Relaxed structures from a DFT study of a Si vacancy near the interface of Si2N2O on Si(001)

They can include metastable forms and reference structures, such as a clean host or a free molecule. Learned potentials proposed many of the starting structures, and made any amorphous part.

A periodic cell (H8N50O25Si160), relaxed in HSE06:
243
Lattice="11.5491 0 0 0 11.5491 0 -0.0578 0.2343 28.0609" pbc="T T T"
N 11.33 0.205 0.129
O 7.358 7.571 0.101
N 3.507 3.305 0.348
Si 6.553 11.482 0.666
Si 9.534 3.881 0.757
Si 1.369 0.317 0.895
Si 5.099 3.686 0.927
Si 5.888 7.672 0.873
Si 1.366 7.776 0.91
Si 9.714 0.083 0.967
Si 10.475 7.804 1.028
Si 2.09 4.004 1.142
Si 5.817 1.812 2.126
Si 9.627 5.858 2.11
Si 5.954 9.669 2.128
Si 1.878 9.807 2.072
Si 5.58 5.724 2.18
Si 9.543 2.037 2.273
Si 9.756 9.681 2.277
Si 1.663 2.077 2.42
Si 1.919 5.976 2.365
Si 3.88 9.776 3.411
Si 3.796 1.929 3.511
Si 7.634 5.822 3.467
Si 7.628 1.999 3.613
Si 11.475 5.786 3.629
Si 7.779 9.634 3.596
Si 3.82 5.942 3.702
Si 0.079 9.755 3.657
Si 11.364 2.05 3.779
Si 7.68 0.046 4.94
Si 3.805 0.064 4.923
Si 3.809 3.902 4.907
Si 7.656 3.95 4.931
Si 7.661 7.718 4.938
Si 3.84 7.907 4.945
Si 11.511 7.774 4.963
Si 11.497 0.086 5.053
Si 11.459 3.962 5.093
Si 1.903 0.095 6.346
Si 5.737 0.083 6.291
Si 1.902 3.927 6.336
Si 5.723 3.956 6.29
Si 1.899 7.806 6.325
Si 5.744 7.824 6.33
Si 9.569 7.764 6.344
Si 9.554 0.06 6.369
Si 9.52 3.956 6.392
Si 1.885 2.019 7.714
Si 5.732 2.026 7.655
Si 9.544 1.999 7.714
Si 1.893 5.864 7.699
Si 5.702 5.871 7.678
Si 1.867 9.725 7.711
Si 5.73 9.747 7.702
Si 9.537 9.699 7.734
Si 9.538 5.867 7.757
Si 3.818 2.043 9.046
Si 7.622 2.009 9.073
Si 11.479 2.013 9.061
Si 3.803 5.855 9.078
Si 7.592 5.859 9.104
Si 11.494 5.869 9.081
Si 7.613 9.749 9.111
Si 11.487 9.73 9.075
Si 3.802 9.751 9.071
Si 3.799 0.154 10.436
Si 11.446 3.928 10.44
Si 3.809 7.803 10.396
Si 7.6 7.807 10.435
Si 11.498 7.814 10.444
Si 7.59 0.132 10.498
Si 11.484 0.108 10.455
Si 3.781 3.927 10.466
Si 7.584 3.902 10.473
Si 9.545 0.142 11.816
Si 1.883 0.18 11.805
Si 1.815 3.926 11.796
Si 9.516 3.964 11.835
Si 1.913 7.841 11.769
Si 5.689 7.781 11.804
Si 9.534 7.86 11.773
Si 5.655 0.136 11.896
Si 5.67 3.815 11.889
Si 5.737 5.804 13.106
Si 1.858 5.886 13.082
Si 9.536 5.957 13.134
Si 1.978 9.791 13.108
Si 9.499 2.038 13.226
Si 5.625 9.708 13.158
Si 9.498 9.775 13.176
Si 1.793 2.064 13.266
Si 5.54 1.956 13.463
Si 0.012 9.867 14.321
Si 3.802 5.642 14.386
Si 11.49 6.062 14.44
Si 7.62 5.936 14.514
Si 7.499 9.754 14.523
Si 11.398 2.117 14.634
Si 3.801 9.705 14.634
Si 7.623 1.984 14.672
Si 3.475 1.873 14.931
Si 3.807 7.562 15.584
Si 0.007 4.214 15.847
Si 0.051 8.062 15.754
Si 7.827 4.037 15.873
Si 7.473 7.863 15.893
Si 0.004 11.611 15.863
Si 3.771 3.971 16.046
Si 7.517 11.564 16.056
Si 2.228 0.333 16.752
Si 9.57 8.256 16.9
Si 5.908 3.769 17.133
Si 2.028 7.716 17.065
Si 5.407 8.131 17.175
Si 3.874 10.174 17.172
Si 9.523 11.18 17.182
Si 9.749 4.477 17.301
Si 1.839 4.61 17.317
O 9.506 1.077 18.013
N 1.783 6.224 18.044
N 2.566 9.135 17.987
N 6.163 2.265 18.073
N 9.22 9.636 18.063
Si 6.29 0.539 18.19
H 10.041 3.415 18.278
N 1.951 0.843 18.428
Si 9.849 6.606 18.445
N 4.713 11.342 18.39
O 1.533 3.574 18.56
N 6.291 4.684 18.603
O 5.256 7.215 18.578
N 8.364 7.179 19.131
Si 3.41 0.41 19.339
Si 8.862 1.474 19.42
Si 1.765 2.245 19.429
Si 6.649 3.222 19.409
Si 8.452 8.872 19.447
Si 5.501 5.897 19.463
N 11.143 7.036 19.605
Si 2.029 9.346 19.585
N 7.445 0.495 19.664
Si 1.216 6.487 19.677
N 8.252 3.022 19.909
H 7.98 6.694 19.932
O 0.426 9.579 19.876
N 3.422 2.012 19.976
O 6.964 9.358 20.019
N 4.142 5.075 20.1
N 2.264 7.798 20.383
N 2.847 10.653 20.415
O 10.065 1.128 20.458
Si 11.073 8.429 20.619
Si 4.155 3.354 20.694
O 5.752 3.033 20.773
N 1.363 5.285 20.845
N 0.801 2.467 20.929
O 6.379 6.27 20.874
N 9.464 8.886 20.862
Si 3.013 5.407 21.316
Si 7.444 0.353 21.396
Si 6.066 9.499 21.368
Si 10.834 2.031 21.555
Si 8.418 3.247 21.619
N 4.848 8.338 21.625
O 10.028 3.45 21.78
Si 1.342 3.851 21.809
N 3.062 3.795 21.908
Si 3.14 8.018 21.863
N 5.961 11.13 21.851
H 7.705 4.414 22.118
O 0.078 8.202 22.142
Si 2.534 10.804 22.096
Si 5.937 7.115 22.178
N 8.614 10.97 22.245
N 7.986 1.738 22.382
Si 8.874 9.332 22.373
N 7.163 8.55 22.531
N 3.083 6.496 22.62
O 1.146 11.435 22.631
O 3.627 11.72 22.789
N 2.647 9.284 22.864
N 10.734 1.327 23.146
Si 5.159 0.319 23.19
Si 9.085 0.697 23.319
N 5.181 2.023 23.36
H 6.048 2.532 23.443
N 0.793 4.213 23.462
H 6.884 8.816 23.48
N 5.428 6.196 23.551
Si 11.18 8.064 23.688
Si 0.812 0.99 23.792
N 9.802 9.144 23.836
N 2.176 2.06 23.948
O 7.962 6.172 23.903
N 10.57 6.512 23.947
Si 3.782 5.873 24.08
Si 3.851 2.527 24.286
Si 11.341 5.101 24.447
N 3.479 4.228 24.482
Si 2.26 9.365 24.531
Si 1.868 3.593 24.677
Si 6.586 5.9 24.71
Si 9.246 5.977 24.846
N 0.968 8.203 24.772
H 1.848 10.705 24.827
N 5.481 11.324 24.772
N 8.531 11.562 24.842
N 9.881 4.385 25.045
H 5.204 10.397 25.072
Si 9.211 10.033 25.216
O 6.701 4.408 25.267
O 0.534 0.605 25.353
N 3.253 6.733 25.473
O 3.51 9.26 25.63
O 6.433 7.053 25.842
N 0.694 5.541 25.891
Si 1.546 6.99 25.876
N 4.114 1.994 25.952
O 8.067 9.149 25.972
Si 5.436 0.928 26.055
N 6.874 1.912 26.139
Si 8.28 0.954 26.342
N 9.81 1.728 26.283
N 1.611 3.193 26.342
O 8.929 6.692 26.271
O 10.376 10.467 26.262
Si 10.981 0.45 26.5
Si 9.777 3.424 26.462
Si 7.708 7.713 26.614
Si 3.566 7.97 26.644
Si 6.918 3.556 26.652
Si 2.942 2.396 27.144
Si 0.815 4.406 27.261
N 8.398 3.826 27.417
N 1.992 7.74 27.373
O 5.469 11.616 27.443
O 5.788 4.178 27.575
N 10.806 3.973 27.704
O 4.719 8.088 27.731
H 9.997 8.201 27.683
O 2.403 0.985 27.797
N 8.159 0.271 27.982

A periodic cell (H8N50O25Si160), relaxed in HSE06:
243
Lattice="11.5491 0 0 0 11.5491 0 -0.0578 0.2343 28.0609" pbc="T T T"
N 11.343 0.197 0.131
O 7.343 7.559 0.115
N 3.518 3.298 0.338
Si 6.557 11.483 0.672
Si 9.543 3.875 0.764
Si 1.385 0.31 0.892
Si 5.105 3.682 0.93
Si 5.868 7.671 0.874
Si 1.373 7.766 0.909
Si 9.724 0.081 0.969
Si 10.483 7.803 1.024
Si 2.101 3.997 1.134
Si 5.832 1.815 2.132
Si 9.637 5.859 2.107
Si 5.957 9.67 2.128
Si 1.894 9.803 2.063
Si 5.581 5.724 2.183
Si 9.557 2.036 2.277
Si 9.768 9.68 2.274
Si 1.679 2.074 2.415
Si 1.931 5.97 2.36
Si 3.89 9.783 3.411
Si 3.811 1.937 3.511
Si 7.645 5.831 3.461
Si 7.645 2.009 3.616
Si 11.489 5.792 3.623
Si 7.79 9.641 3.591
Si 0.097 9.765 3.647
Si 3.827 5.947 3.703
Si 11.383 2.057 3.775
Si 3.822 0.073 4.921
Si 7.7 0.055 4.938
Si 3.825 3.911 4.906
Si 7.677 3.966 4.93
Si 7.684 7.727 4.935
Si 3.86 7.916 4.943
Si 11.519 0.095 5.047
Si -0.011 7.786 4.95
Si 11.482 3.972 5.085
Si 1.923 0.113 6.343
Si 5.756 0.095 6.284
Si 1.921 3.944 6.333
Si 5.742 3.972 6.284
Si 1.921 7.823 6.32
Si 5.768 7.835 6.326
Si 9.603 7.786 6.33
Si 9.579 0.08 6.366
Si 9.549 3.979 6.386
Si 5.753 2.042 7.643
Si 1.907 2.039 7.71
Si 9.574 2.026 7.706
Si 1.922 5.885 7.692
Si 5.732 5.884 7.677
Si 9.59 5.897 7.745
Si 1.895 9.744 7.705
Si 9.573 9.717 7.726
Si 5.758 9.761 7.694
Si 3.843 2.069 9.038
Si 7.646 2.043 9.052
Si 11.507 2.044 9.061
Si -0.011 5.896 9.09
Si 3.827 5.877 9.074
Si 7.646 5.885 9.076
Si 3.831 9.774 9.062
Si 7.648 9.773 9.094
Si 11.523 9.758 9.075
Si 3.836 0.179 10.422
Si 7.643 3.943 10.446
Si 3.829 7.831 10.39
Si 7.631 7.826 10.409
Si 11.525 0.139 10.453
Si 7.635 0.165 10.464
Si 3.815 3.953 10.46
Si 11.502 3.953 10.454
Si -0.009 7.849 10.452
Si 1.928 0.233 11.803
Si 9.58 0.168 11.8
Si 1.87 3.925 11.824
Si 5.735 3.912 11.84
Si 9.563 3.951 11.833
Si 5.72 7.816 11.778
Si 1.953 7.877 11.797
Si 9.557 7.871 11.751
Si 5.712 0.214 11.852
Si 1.883 5.906 13.086
Si 5.712 5.874 13.123
Si 9.517 5.956 13.093
Si 5.683 9.77 13.082
Si 9.496 9.792 13.138
Si 1.998 9.861 13.124
Si 9.626 2.028 13.26
Si 1.976 2.068 13.323
Si 5.659 2.081 13.362
Si -0.008 9.831 14.289
Si 11.464 5.984 14.376
Si 3.788 5.743 14.46
Si 7.613 5.987 14.498
Si 7.508 9.799 14.506
Si 7.701 2.043 14.632
Si 3.892 9.762 14.582
Si 0.007 2.046 14.685
Si 3.789 1.834 14.877
Si 11.438 7.977 15.644
Si 3.643 7.686 15.674
Si 7.853 4.09 15.847
Si 0.028 4.176 15.839
Si 7.39 7.914 15.883
Si -0.025 11.48 15.916
Si 3.809 3.978 16.02
Si 7.509 11.63 16.026
Si 9.478 8.265 16.893
Si 4.232 10.482 16.893
Si 5.938 3.855 17.116
Si 1.735 7.75 17.064
Si 5.306 8.194 17.183
Si 9.473 11.176 17.195
Si 9.765 4.497 17.281
Si 1.84 4.563 17.308
Si 1.859 10.921 17.273
O 9.512 1.084 18.016
N 6.247 2.363 18.05
N 1.684 6.209 18.022
N 1.731 9.261 18.016
N 9.178 9.637 18.087
Si 6.361 0.655 18.174
H 10.011 3.432 18.269
N 4.782 11.486 18.308
Si 9.824 6.626 18.433
N 1.893 0.592 18.547
O 1.524 3.434 18.489
N 6.317 4.772 18.596
O 5.201 7.295 18.601
N 8.33 7.168 19.128
Si 3.448 0.345 19.338
Si 8.868 1.51 19.42
Si 1.731 2.115 19.398
Si 6.677 3.309 19.403
Si 5.464 5.945 19.448
Si 8.413 8.856 19.469
N 11.114 7.101 19.593
N 7.452 0.533 19.659
Si 1.167 6.493 19.661
Si 1.833 9.369 19.699
N 3.405 1.972 19.907
N 8.265 3.059 19.932
H 7.968 6.673 19.933
N 4.1 5.079 20.028
O 6.927 9.368 20.02
N 2.232 7.801 20.346
O 0.332 9.684 20.266
N 2.908 10.573 20.434
O 10.047 1.123 20.464
Si 4.123 3.344 20.611
O 5.726 3.063 20.724
Si 10.993 8.397 20.722
N 1.329 5.267 20.806
N 0.79 2.426 20.907
O 6.32 6.291 20.878
N 9.375 8.813 20.919
Si 2.986 5.387 21.268
Si 7.447 0.361 21.389
Si 6.031 9.512 21.37
Si 10.832 2.004 21.564
Si 8.433 3.251 21.643
N 4.812 8.355 21.631
O 10.045 3.434 21.803
Si 1.322 3.827 21.771
N 3.044 3.773 21.845
Si 3.109 8.008 21.839
N 5.952 11.15 21.833
Si 2.539 10.768 22.108
H 7.718 4.415 22.15
Si 5.894 7.13 22.19
O 0.021 8.039 22.195
N 8.598 10.962 22.251
N 7.989 1.736 22.389
Si 8.815 9.318 22.415
N 3.08 6.473 22.572
N 7.105 8.566 22.563
O 1.162 11.44 22.617
O 3.634 11.648 22.843
N 2.581 9.239 22.864
Si 5.168 0.312 23.197
N 10.732 1.298 23.151
Si 9.079 0.682 23.328
N 5.168 2.014 23.339
H 6.028 2.539 23.388
N 0.78 4.199 23.44
H 6.799 8.842 23.501
N 5.408 6.201 23.558
Si 11.133 8.019 23.739
Si 0.817 0.975 23.79
N 2.175 2.052 23.935
O 7.945 6.161 23.924
N 9.773 9.124 23.856
N 10.53 6.477 24.003
Si 3.762 5.864 24.054
Si 3.846 2.519 24.275
N 3.468 4.22 24.448
Si 11.318 5.063 24.446
Si 2.217 9.332 24.535
Si 1.859 3.585 24.66
Si 6.563 5.904 24.72
N 0.929 8.176 24.803
H 1.793 10.669 24.82
N 5.507 11.319 24.778
Si 9.213 5.928 24.884
N 8.528 11.546 24.852
N 9.863 4.338 25.053
H 5.184 10.406 25.077
Si 9.206 10.021 25.237
O 6.689 4.411 25.279
O 0.543 0.598 25.355
N 3.234 6.724 25.448
O 3.48 9.25 25.623
O 6.412 7.063 25.846
N 4.122 1.991 25.939
N 0.693 5.501 25.881
Si 1.532 6.958 25.88
O 8.075 9.131 26.004
Si 5.447 0.93 26.054
N 6.884 1.911 26.137
Si 8.282 0.943 26.35
N 9.816 1.703 26.29
N 1.62 3.174 26.33
O 8.892 6.643 26.308
O 10.385 10.454 26.266
Si 10.992 0.434 26.503
Si 9.779 3.393 26.477
Si 7.692 7.697 26.632
Si 3.555 7.955 26.632
Si 6.923 3.553 26.658
Si 2.952 2.387 27.136
Si 0.82 4.379 27.257
N 8.402 3.805 27.43
N 1.991 7.705 27.373
O 5.472 11.627 27.448
O 5.799 4.181 27.583
N 10.813 3.95 27.71
O 4.706 8.084 27.722
H 10.003 8.192 27.678
O 2.417 0.977 27.791
N 8.162 0.266 27.989

A periodic cell (H8N50O25Si160, charge -1, net moment 1 μB), relaxed in HSE06:
243
Lattice="11.5491 0 0 0 11.5491 0 -0.0578 0.2343 28.0609" pbc="T T T"
O 7.333 7.496 0.088
N 11.326 0.229 0.156
N 3.507 3.324 0.358
Si 9.505 3.914 0.733
Si 6.545 11.507 0.671
Si 1.377 0.335 0.892
Si 5.099 3.695 0.944
Si 5.877 7.639 0.862
Si 1.363 7.763 0.91
Si 9.703 0.111 0.976
Si 10.477 7.814 1.019
Si 2.084 4.02 1.136
Si 1.898 9.814 2.04
Si 5.83 1.822 2.136
Si 9.633 5.874 2.103
Si 5.965 9.662 2.094
Si 5.591 5.721 2.199
Si 9.54 2.07 2.263
Si 9.764 9.696 2.262
Si 1.679 2.091 2.416
Si 1.931 5.982 2.369
Si 3.904 9.782 3.381
Si 3.815 1.938 3.502
Si 7.654 5.834 3.468
Si 7.645 2.019 3.619
Si 11.489 5.794 3.616
Si 7.79 9.644 3.575
Si 0.102 9.771 3.624
Si 3.834 5.951 3.702
Si 11.374 2.067 3.76
Si 3.843 0.066 4.899
Si 7.717 0.055 4.929
Si 3.85 3.908 4.888
Si 7.698 3.97 4.935
Si 7.697 7.735 4.926
Si 0.002 7.793 4.928
Si 3.879 7.926 4.923
Si 11.532 0.099 5.028
Si 11.496 3.973 5.075
Si 1.946 0.101 6.314
Si 5.774 0.092 6.272
Si 1.951 3.929 6.299
Si 5.76 3.973 6.277
Si 1.943 7.823 6.288
Si 5.783 7.839 6.312
Si 9.624 7.793 6.311
Si 9.601 0.077 6.356
Si 9.575 3.983 6.387
Si 5.784 2.04 7.631
Si 1.969 5.872 7.636
Si 1.953 2.026 7.673
Si 9.613 2.023 7.698
Si 5.755 5.888 7.663
Si 9.627 5.912 7.732
Si 1.927 9.733 7.681
Si 9.606 9.711 7.715
Si 5.783 9.758 7.684
Si 0.021 2.033 9.028
Si 7.682 2.04 9.037
Si 3.875 2.059 9.021
Si 0.061 5.886 9.034
Si 3.846 5.876 9.051
Si 7.675 5.894 9.052
Si 0.017 9.738 9.055
Si 3.857 9.762 9.051
Si 7.681 9.763 9.078
Si 0.043 0.127 10.413
Si 3.872 0.167 10.406
Si 7.678 0.154 10.441
Si 0.022 3.954 10.4
Si 3.84 3.952 10.432
Si 7.684 3.952 10.415
Si 0.103 7.811 10.413
Si 3.861 7.816 10.384
Si 7.667 7.822 10.403
Si 9.662 7.763 11.649
Si 9.65 0.137 11.738
Si 1.972 0.236 11.797
Si 5.756 0.181 11.826
Si 5.765 3.919 11.793
Si 9.636 3.918 11.758
Si 1.906 3.965 11.815
Si 5.744 7.799 11.776
Si 2.028 7.92 11.846
Si 9.717 9.684 12.954
Si 1.957 5.934 13.12
Si 5.76 5.851 13.123
Si 9.603 5.879 13.054
Si 5.726 9.747 13.091
Si 9.666 2.01 13.185
Si 2.145 9.931 13.207
Si 1.966 2.098 13.283
Si 5.664 2.08 13.281
Si 7.757 9.547 14.198
Si 0.088 9.859 14.297
Si 11.518 6.009 14.385
Si 7.714 1.95 14.503
Si 3.863 5.838 14.519
Si 7.703 5.776 14.453
Si -0.005 2.069 14.667
Si 3.785 1.866 14.782
Si 4.045 9.973 14.784
Si 7.611 11.367 15.579
Si 7.622 7.738 15.716
Si 3.802 7.825 15.739
Si 0.003 8.009 15.663
Si 0.002 4.198 15.841
Si 7.809 3.887 15.889
Si 11.367 11.517 15.919
Si 3.788 3.988 16.007
Si 5.7 10.569 16.671
Si 9.572 8.223 16.897
Si 1.865 7.834 17.087
Si 5.674 8.093 17.066
Si 9.309 11.107 17.144
Si 5.852 3.657 17.176
Si 9.725 4.421 17.295
Si 1.819 4.62 17.301
Si 1.703 11.028 17.255
O 9.294 0.998 17.975
N 1.686 6.275 18.029
N 1.844 9.4 18.005
N 9.1 9.581 18.044
N 6.035 2.148 18.191
H 10.051 3.362 18.272
Si 9.769 6.572 18.439
O 1.506 3.469 18.462
O 5.346 7.208 18.451
Si 6.069 0.437 18.588
N 1.923 0.609 18.571
N 6.272 4.632 18.611
N 8.258 7.14 19.065
Si 8.803 1.417 19.442
Si 1.712 2.167 19.386
Si 5.495 5.916 19.425
Si 6.593 3.186 19.454
Si 8.291 8.83 19.452
N 4.823 11.148 19.532
N 11.012 7.02 19.638
Si 3.29 0.293 19.674
Si 1.105 6.524 19.669
Si 1.635 9.416 19.704
N 7.434 0.432 19.782
N 8.199 2.969 19.918
H 7.895 6.655 19.878
O 6.805 9.358 19.916
N 3.341 1.996 19.956
N 4.097 5.086 20.009
O 0.068 9.633 20.069
N 2.091 7.873 20.347
O 10.066 1.127 20.422
Si 4.088 3.362 20.644
N 2.518 10.594 20.609
Si 10.829 8.364 20.718
Si 5.484 9.979 20.702
O 5.676 3.041 20.805
N 1.325 5.279 20.775
O 6.261 6.422 20.835
N 0.77 2.456 20.902
N 9.211 8.759 20.929
Si 2.98 5.428 21.241
N 4.715 8.555 21.415
Si 7.447 0.301 21.516
Si 10.805 2.033 21.547
Si 8.391 3.227 21.624
O 10.001 3.458 21.742
Si 1.31 3.86 21.765
Si 3.066 8.095 21.798
N 3.027 3.828 21.864
N 5.976 11.119 21.941
H 7.657 4.4 22.079
Si 5.893 7.418 22.089
O 11.496 8.146 22.187
Si 2.407 10.747 22.281
N 8.652 10.949 22.306
N 7.995 1.732 22.426
N 3.05 6.545 22.509
Si 8.657 9.268 22.459
N 7.149 8.444 22.734
O 1.058 11.402 22.827
O 3.586 11.684 22.776
N 2.571 9.221 22.979
Si 5.121 0.301 23.206
N 10.716 1.388 23.171
Si 9.093 0.693 23.358
N 5.139 2.012 23.371
H 6.007 2.527 23.36
N 0.771 4.233 23.422
N 5.367 6.37 23.468
H 6.76 8.788 23.61
Si 11.075 8.06 23.744
Si 0.777 1.068 23.86
O 7.934 6.037 23.871
N 9.715 9.124 23.897
N 2.163 2.112 23.951
Si 3.76 5.952 23.985
N 10.51 6.488 23.96
Si 3.839 2.583 24.281
N 3.467 4.295 24.428
Si 11.297 5.085 24.417
Si 6.513 5.971 24.616
Si 2.176 9.333 24.633
Si 1.861 3.667 24.662
Si 9.19 5.929 24.838
N 0.857 8.198 24.844
N 5.426 11.351 24.808
H 1.753 10.67 24.926
N 8.515 11.576 24.884
N 9.859 4.346 25.031
H 5.223 10.414 25.123
O 6.537 4.487 25.263
Si 9.193 10.042 25.259
O 0.535 0.695 25.422
N 3.194 6.776 25.402
O 3.432 9.285 25.735
O 6.423 7.134 25.759
N 0.68 5.501 25.853
Si 1.499 6.967 25.866
N 4.112 2.063 25.951
Si 5.42 0.982 26.052
N 6.864 1.964 26.133
O 8.072 9.195 26.093
O 8.891 6.683 26.246
N 9.789 1.739 26.323
N 1.626 3.222 26.335
O 10.388 10.492 26.276
Si 8.255 0.984 26.355
Si 10.964 0.472 26.532
Si 9.758 3.43 26.46
Si 6.878 3.623 26.615
Si 7.685 7.717 26.595
Si 3.531 7.934 26.647
Si 2.941 2.427 27.141
Si 0.8 4.406 27.252
N 8.373 3.877 27.384
N 1.97 7.655 27.387
O 5.453 11.687 27.456
O 5.795 4.218 27.611
N 10.789 3.985 27.701
O 4.689 8.011 27.737
H 10.006 8.178 27.669
O 2.404 1.013 27.794
N 8.142 0.302 27.998

A periodic cell (H8N50O25Si160, charge -2), relaxed in HSE06:
243
Lattice="11.5491 0 0 0 11.5491 0 -0.0578 0.2343 28.0609" pbc="T T T"
O 7.335 7.489 0.083
N 11.328 0.227 0.155
N 3.509 3.327 0.352
Si 9.511 3.913 0.727
Si 6.547 11.508 0.674
Si 1.379 0.337 0.893
Si 5.099 3.693 0.944
Si 5.877 7.639 0.854
Si 1.363 7.764 0.899
Si 9.706 0.111 0.976
Si 10.475 7.816 1.017
Si 2.083 4.021 1.127
Si 1.895 9.813 2.04
Si 5.827 1.825 2.142
Si 9.629 5.875 2.1
Si 5.963 9.661 2.093
Si 5.585 5.724 2.196
Si 9.538 2.073 2.264
Si 9.762 9.697 2.264
Si 1.674 2.096 2.416
Si 1.925 5.983 2.363
Si 3.899 9.784 3.383
Si 3.809 1.944 3.507
Si 7.647 5.839 3.467
Si 7.643 2.026 3.624
Si 11.483 5.8 3.617
Si 7.785 9.648 3.578
Si 0.098 9.775 3.629
Si 3.826 5.955 3.7
Si 11.371 2.075 3.765
Si 3.834 0.07 4.902
Si 7.709 0.061 4.934
Si 3.839 3.916 4.894
Si 7.688 3.98 4.941
Si 7.689 7.739 4.93
Si -0.005 7.797 4.935
Si 3.87 7.928 4.926
Si 11.524 0.105 5.033
Si 11.487 3.983 5.083
Si 1.937 0.108 6.321
Si 5.764 0.099 6.278
Si 1.941 3.942 6.311
Si 5.747 3.984 6.285
Si 1.934 7.831 6.296
Si 5.773 7.846 6.318
Si 9.614 7.799 6.319
Si 9.591 0.086 6.363
Si 9.563 3.999 6.397
Si 5.768 2.049 7.637
Si 1.94 2.036 7.682
Si 9.596 2.038 7.704
Si 1.959 5.886 7.654
Si 5.74 5.899 7.675
Si 1.917 9.741 7.69
Si 9.593 9.718 7.722
Si 5.769 9.765 7.693
Si 9.611 5.925 7.753
Si 0.004 2.046 9.034
Si 7.663 2.048 9.046
Si 3.861 2.065 9.034
Si 0.051 5.909 9.055
Si 3.835 5.901 9.075
Si 7.651 5.915 9.074
Si 0.003 9.745 9.062
Si 3.843 9.772 9.066
Si 7.667 9.77 9.086
Si 0.019 0.137 10.414
Si 3.857 0.176 10.425
Si 7.648 0.16 10.447
Si 0.01 3.968 10.409
Si 3.83 3.965 10.439
Si 7.664 3.962 10.426
Si 0.097 7.834 10.443
Si 3.855 7.841 10.422
Si 7.623 7.843 10.433
Si 9.634 7.773 11.649
Si 9.622 0.134 11.737
Si 5.737 0.144 11.85
Si 1.941 0.225 11.8
Si 5.746 3.945 11.815
Si 9.621 3.924 11.765
Si 1.898 3.989 11.823
Si 5.714 7.896 11.85
Si 2.022 7.968 11.891
Si 9.625 9.684 12.963
Si 5.738 5.895 13.126
Si 9.584 5.887 13.054
Si 1.952 5.959 13.132
Si 9.652 2.007 13.185
Si 1.93 2.1 13.26
Si 5.673 2.071 13.265
Si 5.513 9.812 13.255
Si 2.107 9.976 13.285
Si 7.639 9.556 14.165
Si 0.006 9.865 14.269
Si 11.503 6.015 14.38
Si 7.709 1.938 14.513
Si 7.684 5.789 14.455
Si 3.854 5.917 14.542
Si 3.771 1.858 14.732
Si -0.02 2.048 14.668
Si 3.643 10.399 15.268
Si 7.629 11.35 15.59
Si 7.604 7.757 15.707
Si 0.002 8.015 15.652
Si 3.767 7.959 15.727
Si -0.003 4.189 15.821
Si 7.807 3.889 15.879
Si 11.413 11.495 15.938
Si 3.801 3.994 15.996
Si 5.734 10.596 16.732
Si 9.567 8.221 16.882
Si 1.879 7.797 17.076
Si 5.662 8.12 17.056
Si 1.873 10.942 17.092
Si 9.347 11.106 17.137
Si 5.866 3.643 17.182
Si 9.727 4.417 17.282
Si 1.819 4.6 17.276
O 9.291 0.999 17.973
N 1.675 6.24 18.021
N 1.861 9.363 17.983
N 9.115 9.577 18.045
N 6.061 2.142 18.208
H 10.047 3.359 18.263
N 2.069 0.58 18.428
O 1.517 3.434 18.429
Si 9.77 6.568 18.422
O 5.347 7.208 18.44
Si 6.118 0.42 18.602
N 6.287 4.628 18.613
N 8.266 7.133 19.067
Si 1.762 2.115 19.31
Si 8.818 1.41 19.443
Si 5.5 5.916 19.41
Si 8.308 8.824 19.445
Si 6.611 3.187 19.463
Si 3.337 0.266 19.624
N 11.017 7.008 19.628
N 4.868 11.13 19.554
Si 1.107 6.505 19.653
Si 1.641 9.408 19.666
N 7.463 0.427 19.809
N 3.367 1.972 19.941
N 8.218 2.964 19.928
H 7.911 6.65 19.884
O 6.831 9.342 19.943
N 4.104 5.076 19.996
O 0.078 9.625 20.06
N 2.095 7.861 20.331
O 10.08 1.103 20.42
Si 4.099 3.347 20.625
N 2.513 10.603 20.57
Si 10.843 8.354 20.704
Si 5.513 9.97 20.714
O 5.688 3.043 20.813
N 1.33 5.259 20.763
O 6.261 6.413 20.83
N 0.799 2.414 20.86
N 9.228 8.751 20.926
Si 2.985 5.412 21.228
N 4.724 8.551 21.417
Si 7.471 0.297 21.53
Si 10.84 2.006 21.528
Si 8.428 3.216 21.627
O 10.042 3.435 21.732
Si 1.324 3.827 21.727
N 3.038 3.809 21.85
Si 3.071 8.081 21.775
N 6.007 11.104 21.962
H 7.707 4.394 22.094
Si 5.902 7.412 22.081
O -0.042 8.132 22.177
Si 2.419 10.741 22.243
N 8.678 10.94 22.315
N 8.021 1.729 22.44
N 3.058 6.532 22.495
Si 8.672 9.257 22.452
N 7.163 8.431 22.732
O 1.077 11.393 22.815
O 3.603 11.661 22.76
N 2.569 9.213 22.95
Si 5.132 0.284 23.208
N 10.741 1.375 23.165
H 6.019 2.514 23.329
Si 9.119 0.686 23.36
N 5.156 1.995 23.379
N 0.781 4.209 23.402
N 5.375 6.365 23.465
H 6.774 8.778 23.607
Si 11.084 8.045 23.73
Si 0.797 1.051 23.854
N 2.184 2.092 23.948
O 7.942 6.025 23.873
N 10.519 6.472 23.945
N 9.727 9.108 23.896
Si 3.768 5.943 23.972
Si 3.855 2.575 24.277
N 3.477 4.285 24.416
Si 11.308 5.066 24.395
Si 1.871 3.65 24.643
Si 6.519 5.963 24.613
Si 2.182 9.323 24.604
Si 9.203 5.919 24.833
N 0.868 8.185 24.827
N 5.423 11.34 24.816
H 1.757 10.655 24.913
N 8.531 11.566 24.886
N 9.868 4.334 25.022
H 5.201 10.407 25.135
O 6.536 4.48 25.262
Si 9.206 10.03 25.255
O 0.546 0.684 25.419
N 3.201 6.761 25.395
O 3.439 9.271 25.707
N 0.681 5.495 25.839
O 6.435 7.124 25.758
Si 1.505 6.957 25.853
N 4.122 2.063 25.953
Si 5.426 0.977 26.052
N 6.872 1.956 26.13
O 8.085 9.186 26.093
O 8.905 6.676 26.242
N 9.797 1.731 26.32
N 1.633 3.218 26.322
O 10.401 10.481 26.275
Si 8.263 0.975 26.353
Si 10.973 0.464 26.528
Si 9.765 3.422 26.453
Si 6.884 3.615 26.612
Si 7.697 7.708 26.592
Si 3.535 7.928 26.631
Si 2.945 2.427 27.136
Si 0.805 4.403 27.237
N 8.38 3.872 27.376
N 1.973 7.653 27.374
O 5.456 11.688 27.46
O 5.804 4.207 27.614
N 10.796 3.981 27.694
O 4.693 8.015 27.722
H 10 8.184 27.67
O 2.406 1.016 27.794
N 8.145 0.3 27.999
